Crystal & Symmetry & Theory & Heat of formation [eV atom⁻¹] \\
\hline
Pd2AgSb & P4/mmm & MS0 & -0.29 \\